amorphous InGaZnO4 with a low mass density of 4.75 g cm⁻³, Zn atom (neighbours O at 1.89, 1.95, 2.00 and 2.01 Å; nearest metal Zn at 2.97 Å; 3.65 Å from the defect) at an O vacancy (charge +2; the missing O was bonded to 1 In, 1 Ga and 1 Zn; nearest metals Zn at 1.7 Å, In at 2.3 Å, Ga at 2.3 Å, Ga at 3.3 Å and Zn at 3.5 Å)
functional: LAK on r2SCAN geometries
remark: such values missed their lab check; a learned potential made the glass
QCC C_Q for Zn-67: -15.0 MHz
EFG asymmetry parameter η: 0.65